Calculations on an YN(0001) slab (space group P63/mmc) with r2SCAN yield a surface energy of 0.97 J/m². Calculations on a MnIr2(310) slab (space group Cmcm) with r2SCAN yield a surface energy of 2.31 J/m². With r2SCAN, we obtain for the (0001) surface of Ti3Pt4C2 (space group R-3m) a surface energy of 1.42 J/m². With r2SCAN, we obtain for the (012) surface of LiTiTa3N5 (space group Pmm2) a surface energy of 2.38 J/m². Calculations on a Bi2Sn5O13(011) slab (space group P-1) with r2SCAN+rVV10 yield a surface energy of 1.05 J/m². Calculations on a La6WO12(0001) slab (space group R-3) with r2SCAN yield a surface energy of 0.70 J/m². With r2SCAN+rVV10, we obtain for a CsAcTi2O6(100) slab (space group Pm-3m) (remark: may be polar) a surface energy of 0.87 J/m². With r2SCAN, we obtain for a Ca2NiSi3(10-11) slab (space group P6/mmm) (no spin) a surface energy of 1.24 J/m². With r2SCAN, we obtain for a Eu2B2O5(10-1) slab (space group P21/c) (remark: perhaps lowered by a distortion) a surface energy of 0.57 J/m². With r2SCAN, we obtain for the (0001) surface of CsTa3S6 (space group P63/mcm) a surface energy of 0.24 J/m². Calculations on a BeGe2B2O8(101) slab (space group I41/acd) with r2SCAN yield a surface energy of 1.15 J/m². With r2SCAN, we obtain for the (001) surface of KCuHfS3 (space group Cmcm) a surface energy of 0.53 J/m². Calculations on a Sr7NdAl4Ta4O24(110) slab (space group P-43m) with r2SCAN yield a surface energy of 1.54 J/m². Calculations on a CaNd2Ga2O7(001) slab (space group Cc) with r2SCAN yield a surface energy of 1.28 J/m². Calculations on a Tb2Fe2NiSi5(011) slab (space group Ibam) with r2SCAN yield a surface energy of 1.68 J/m². Calculations on a MgPdSe2(100) slab (space group P42/mmc) with r2SCAN (remark: may be polar) yield a surface energy of 0.56 J/m².